When the activated complex in the gas-phase addition reaction between MoOCl₄ and HI that gives Mo(OH)Cl₄I (via the spin-singlet route) is calculated with ωB97X-D3(BJ), the unsigned imaginary frequency νi is 1468 cm-1 and the sum of Hirshfeld charges on the atoms of the first reactant is -0.03 e.